Simulation summary

Within BEEF-vdW, a neutral titanium vacancy (site 2 of 3) in tetragonal Co₄MoTi₅ (P4/mmm) (calculated in a cell of 40 atoms) is found to have an electronic DOS in a window of about ±0.4 eV centered on the Fermi energy of 1.079 states/eV per atom. Within DFT (PBEsol), a neutral antimony vacancy in tetragonal TaTi₂Sb (P4₂/mmc) (calculated in a cell of 32 atoms) is found to have an electronic DOS in a window of about ±0.4 eV centered on the Fermi energy of 1.369 states/eV per atom.